Computed values

Within rVV10, C4H6N2Te2Ge (space group Pmmn) is found to have a computed band gap of 2.32 eV. Within r2SCAN, MnNiGa4 (space group P4/mmm) is found to have a density of 7.180 g/cm³, a mean distance to the nearest neighbour of 2.524 Å, a lattice constant a of 2.798 Å, a lattice constant c of 11.60 Å and a mean distance from the Ga site to its 5 nearest neighbours of 2.562 Å. Cu2MgCl4 (space group Aem2) was studied in HSE06, where its computed band gap equals 2.91 eV. Within r2SCAN, ZrCrIr6 (space group P4/mmm) (on the lattice of TaCrIr6) is found to have a density of states within about 0.2 eV of the Fermi level of 0.698 states/eV per atom, a spin polarisation near the Fermi level of 24.06 % and a largest spin moment on one atom of 2.263 μB.